First-principles data

We ran DFT-HSE06 on an interstitial boron atom in stibnite antimony trisulfide (remark: a lower state may be missing; this method missed its lab check) and found that its transition level above valence band (+3/+1) is 0.83 eV, its transition level below conduction band (+3/+1) is 1.00 eV, its transition level above valence band (+1/-1) is 1.51 eV and its transition level below conduction band (+1/-1) is 0.33 eV.

We ran DFT-HSE06 on Ca on Sb's site in orthorhombic Sb2Se3 in Pnma (on the 4c site with 6 Se neighbours at a mean 2.95 Å) (remark: not checked against measurements) and found that its transition level above valence band (+1/-1) is 0.39 eV and its transition level below conduction band (+1/-1) is 1.05 eV.

We ran dielectric-dependent range-separated hybrid r2SCAN on free-standing puckered GeSe ML with Si at one Ge site (remark: an unsure charge correction; such values missed their lab check) and found that its transition level above valence band (+2/+1) is -0.03 eV, its transition level below conduction band (+2/+1) is 2.69 eV, its transition level relative to the vacuum level (+2/+1) is -5.55 eV, its transition level above valence band (0/-2) is 2.20 eV, its transition level below conduction band (0/-2) is 0.45 eV and its transition level relative to the vacuum level (0/-2) is -3.31 eV.

When La on Hf's site next to a vacancy of O in HfZrO4 in Pc (an ordered alloy, in its lowest form at each charge) is calculated with DFT-r2SCAN (remark: not checked against measurements), the transition level above valence band (+1/0) is 3.12 eV, the pressure coefficient of the transition level's height above the valence band (+1/0) is 2 meV/GPa and the pressure coefficient of the transition level's depth below the conduction band (+1/0) is 11 meV/GPa.

When Bi on Si's site next to interstitial N in diamond cubic Si in Fd-3m (in its lowest form at each charge) is calculated with DFT-HSE06, the transition level above valence band (+2/+1) is 0.17 eV, the pressure coefficient of the transition level's height above the valence band (+2/+1) is -2 meV/GPa and the pressure coefficient of the transition level's depth below the conduction band (+2/+1) is -15 meV/GPa.

We ran DD-RSH-CAM on copper substituting for titanium in rutile (titanium dioxide) (remark: less sure for a partly filled d or f shell; this method missed its lab check) and found that its transition level above valence band (+1/-1) is 1.00 eV and its transition level below conduction band (+1/-1) is 3.11 eV.

We ran r2SCAN+rVV10 with HSE06 band edges + a hydrogenic model with r2SCAN's band mass on interstitial Al in As2Se3 in C2/m (remark: a lower state may be missing; this method missed its lab check) and found that its transition level above valence band (+1/0) is 1.06 eV and its transition level below conduction band (+1/0) is 0.00 eV.

We ran DD-r2SCAN on cobalt substituting for lanthanum in hexagonal lanthanum oxide in #164 (M_tot = 4 μ_B at q = 0, M_tot = 3 μ_B at q = -1) and found that its transition level above valence band (0/-1) is 2.55 eV and its transition level below conduction band (0/-1) is 3.49 eV.

We ran DD-RSH-CAM on potassium substituting for molybdenum in 3R-molybdenum disulfide and found that its transition level above valence band (0/-1) is 0.02 eV, its transition level below conduction band (0/-1) is 1.31 eV, its transition level above valence band (-1/-2) is 0.70 eV and its transition level below conduction band (-1/-2) is 0.62 eV.

We ran DFT-r2SCAN on arsenic substituting for oxygen in m-zirconia (O site in a shell of 3 Zr, mean radius 2.09 Å, charge states 0 and -1 with net moments of 1 μB and 0 μB respectively) (remark: it has rearranged away from the named sites; one charge is never the lowest (negative U); this method missed its lab check) and found that its transition level above valence band (0/-1) is 2.64 eV and its transition level below conduction band (0/-1) is 1.51 eV.

When a defect pair of arsenic substituting for silicon and titanium substituting for silicon in 4H-silicon carbide (most stable configuration of each charge state) is calculated with DFT-r2SCAN (remark: the pair may not be bound; not checked against measurements), the transition level above valence band (+1/0) is 2.19 eV, the pressure coefficient of the transition level's height above the valence band (+1/0) is 10 meV/GPa and the pressure coefficient of the transition level's depth below the conduction band (+1/0) is -8 meV/GPa.

When tungsten substituting for silicon in zirconium silicate (ZrSiO4) in #141 is calculated with DFT-HSE06 (remark: spin-orbit coupling matters here, and is left out; less sure for a partly filled d or f shell; the carriers may be the host's own; a charge may not be stable; the host's gap may be too narrow), the transition level above valence band (-1/-4) is 5.89 eV and the transition level below conduction band (-1/-4) is 0.56 eV.

When a defect pair of aluminum substituting for silicon and an interstitial fluorine atom in alpha-quartz silica (M_tot = 1 μ_B at q = -1, M_tot = 0 μ_B at q = -2) is calculated with DD-r2SCAN (remark: it has rearranged away from the named sites; the pair isn't bound at some charges), the transition level above valence band (-1/-2) is 5.29 eV and the transition level below conduction band (-1/-2) is 5.29 eV.

When an additional Ge atom in phosphosilicate glass (PSG) containing one P atom for every eight Si atoms (averaged over the lowest-energy site in each cell) is calculated with HSE06 on r2SCAN geometries (remark: not checked against measurements; the glass is a bond-switching model; inside a band), the transition level above valence band (+3/+2) is -0.46 eV.

When a defect pair of a substitutional beryllium atom and a lattice vacancy in carbon (C) in #227 (most stable configuration of each charge state) is calculated with DD-r2SCAN, the transition level above valence band (-1/-2) is 2.73 eV, the pressure coefficient of the transition level's height above the valence band (-1/-2) is 6 meV/GPa and the pressure coefficient of the transition level's depth below the conduction band (-1/-2) is -1 meV/GPa.

When interstitial H next to interstitial O in β-Ga2O3 in C2/m (net spin 1 μB at charge +2 and 0 μB at charge +1) is calculated with DD-r2SCAN (remark: the pair isn't bound at some charges), the transition level above valence band (+2/+1) is 1.54 eV and the transition level below conduction band (+2/+1) is 4.01 eV.

When barium substituting for molybdenum in hexagonal molybdenum ditelluride is calculated with r2SCAN+rVV10 with HSE06 band edges (remark: a charge may not be stable), the transition level above valence band (+1/0) is 0.11 eV and the transition level below conduction band (+1/0) is 1.08 eV.

When an interstitial tin impurity in amorphous hydrogenated carbon (a-C:H, 36% H) (averaged over the lowest-energy site in each cell) is calculated with HSE06 on r2SCAN geometries (remark: not checked against measurements; the glass is a bond-switching model; charge or spin leaves the guest in some cells), the transition level above valence band (+1/0) is 0.21 eV.

We ran r2SCAN+rVV10 with HSE06 band edges on Cu on Mo's site in 2H-MoSe2 in P63/mmc (remark: less sure for a partly filled d or f shell; this method missed its lab check) and found that its transition level above valence band (0/-1) is 0.53 eV, its transition level below conduction band (0/-1) is 0.86 eV, its transition level above valence band (-1/-2) is 1.05 eV and its transition level below conduction band (-1/-2) is 0.34 eV.

When Si on Hf's site next to W on Hf's site in monoclinic HfO2 in P21/c (net spin 2 μB at charge -2 and 1 μB at charge -3, in a metastable form at charge -2) is calculated with DFT-HSE06 (remark: the pair isn't bound at some charges), the transition level above valence band (-2/-3) is 5.45 eV and the transition level below conduction band (-2/-3) is 0.27 eV.

When phosphorus substituting for oxygen in cubic dysprosium oxide is calculated with r2SCAN with HSE06 band edges (remark: an unsure finite-size correction; the host's gap may be too narrow; this method missed its lab check; 4f levels left out), the transition level above valence band (+7/+5) is 1.00 eV and the transition level below conduction band (+7/+5) is 4.45 eV.

We ran DFT-HSE06 on cobalt substituting for lithium in LiNbO3-type lithium tantalate (remark: less sure for a partly filled d or f shell; the host's gap is unsure; this method missed its lab check) and found that its transition level above valence band (+3/+2) is 0.95 eV, its transition level below conduction band (+3/+2) is 4.48 eV, its transition level above valence band (+2/+1) is 1.91 eV, its transition level below conduction band (+2/+1) is 3.52 eV, its transition level above valence band (+1/0) is 4.60 eV and its transition level below conduction band (+1/0) is 0.83 eV.

We ran DFT-HSE06 on copper substituting for germanium in cristobalite-like germanium diselenide in #122 (remark: less sure for a partly filled d or f shell; the host's gap may be too narrow; this method missed its lab check) and found that its transition level above valence band (+1/0) is 0.48 eV, its transition level below conduction band (+1/0) is 1.96 eV, its transition level above valence band (0/-2) is 1.16 eV and its transition level below conduction band (0/-2) is 1.29 eV.

When an oxygen vacancy in rhombohedral lanthanum aluminate (M_tot = 1 μ_B at q = +1, M_tot = 0 μ_B at q = 0) is calculated with HISS (remark: this method missed its lab check), the transition level above valence band (+1/0) is 4.59 eV and the transition level below conduction band (+1/0) is 1.57 eV.

When a defect pair of silicon substituting for boron and a nitrogen vacancy in boron nitride (BN) in #216 (most stable configuration of each charge state) is calculated with DFT-HSE06 (remark: not checked against measurements), the transition level above valence band (+2/+1) is 2.57 eV, the pressure coefficient of the transition level's height above the valence band (+2/+1) is -8 meV/GPa and the pressure coefficient of the transition level's depth below the conduction band (+2/+1) is 11 meV/GPa.

When a defect pair of an arsenic-on-gallium antisite defect and boron substituting for gallium in zincblende gallium arsenide in #216 (most stable configuration of each charge state) is calculated with DD-r2SCAN, the transition level above valence band (+1/0) is 0.74 eV, the pressure coefficient of the transition level's height above the valence band (+1/0) is 9 meV/GPa and the pressure coefficient of the transition level's depth below the conduction band (+1/0) is 105 meV/GPa.

When an aluminum-on-nitrogen antisite defect in wurtzite aluminum nitride in #186 (M_tot = 0 μ_B at q = +4, M_tot = 1 μ_B at q = +3) is calculated with HISS (remark: the same atoms are lower as another defect; one charge is never the lowest (negative U); an unsure charge correction; this method missed its lab check), the transition level above valence band (+4/+3) is 3.08 eV and the transition level below conduction band (+4/+3) is 3.54 eV.

When Re on Al's site in YAG (Y3Al5O12) in Ia-3d (on the 16a site with 6 O neighbours at a mean 1.92 Å) is calculated with r2SCAN with HSE06 band edges (remark: spin-orbit coupling matters here, and is left out; less sure for a partly filled d or f shell; the host's gap may be too narrow), the transition level above valence band (+2/+1) is 2.20 eV, the transition level below conduction band (+2/+1) is 4.05 eV, the transition level above valence band (+1/0) is 4.91 eV and the transition level below conduction band (+1/0) is 1.34 eV.

We ran DD-RSH-CAM on Li on Ba's site in rhombohedral BaTiO3 in R3m (remark: this method missed its lab check) and found that its transition level above valence band (+3/+1) is 1.47 eV, its transition level below conduction band (+3/+1) is 3.72 eV, its transition level above valence band (+1/-1) is 1.53 eV and its transition level below conduction band (+1/-1) is 3.66 eV.

When tin substituting for phosphorus in 3C-gallium phosphide (most stable configuration of each charge state) is calculated with DFT-r2SCAN (remark: the spin is unsure; not checked against measurements), the transition level above valence band (+1/0) is 0.04 eV, the pressure coefficient of the transition level's height above the valence band (+1/0) is -5 meV/GPa and the pressure coefficient of the transition level's depth below the conduction band (+1/0) is -14 meV/GPa. As measured, GaP (F-43m) has a defect level below the conduction band of 0.072 eV (for Sn, donor).

When an extra Ni atom in amorphous TiO2 (mean over cells' lowest sites) is calculated with PBEsol on r2SCAN geometries (remark: not checked against measurements; a learned potential made the glass), the transition level above valence band (+3/+2) is 1.03 eV.

We ran HISS on an aluminum-on-arsenic antisite defect in zincblende aluminum arsenide (M_tot = 0 μ_B at q = +4, M_tot = 1 μ_B at q = +3) (remark: one charge is never the lowest (negative U); this method missed its lab check) and found that its transition level above valence band (+4/+3) is 0.34 eV and its transition level below conduction band (+4/+3) is 2.03 eV.